Task: estimate the RPBE result for the (102) surface plane of As1 Cu1 Si1 Zr1 (No. 129).
Answer: adsorption energy of atomic sulfur at the GGA-RPBE level -1.86 eV

Q: What does RPBE give for Pd8 Sb2 Zn1 (No. 167) (slab: large) (remark: −1.11 eV and −1.35 eV on other faces)?
A: The adsorption energy of atomic sulfur at the GGA-RPBE level is -1.333 eV.

Task: estimate the RPBE result for the (021) surface plane of Ni3 Tm1 Zn9 (No. 12) (slab: large) (remark: relaxed again to a volume 8% larger than its try's).
Answer: adsorption energy of atomic sulfur at the GGA-RPBE level -2.27 eV

Q: What does RPBE give for Sm1 Tl2 (No. 65)?
A: The adsorption energy of atomic sulfur at the GGA-RPBE level is -2.19 eV.

Q: What does RPBE give for the (110) surface plane of Ni4 Sc1 Zn1 (No. 216) (slab: large)?
A: The adsorption energy of atomic sulfur at the GGA-RPBE level is -1.833 eV.

Q: What does RPBE give for the (110) surface plane of Fe4 Sc1 Zr1 (No. 216) (slab: large)?
A: The adsorption energy of atomic sulfur at the GGA-RPBE level is -3.15 eV.

Task: estimate the RPBE result for Ca2 Ge3 Ni4 P1 (No. 99) (remark: −2.33 eV on another face).
Answer: adsorption energy of atomic sulfur at the GGA-RPBE level -1.348 eV

Q: What does RPBE give for the (041) surface of BaAg4Ga2 (Cmmm)?
A: The adsorption energy of atomic sulfur at the GGA-RPBE level is -1.522 eV.

Task: estimate the RPBE result for the (010) surface plane of Hf2 N1 Zn1 (No. 63) (slab: large).
Answer: adsorption energy of atomic sulfur at the GGA-RPBE level -2.48 eV

Q: What does RPBE give for the (001) surface plane of Mg2 Ni1 Sc1 (No. 63) (slab: large)?
A: The adsorption energy of atomic sulfur at the GGA-RPBE level is -2.59 eV.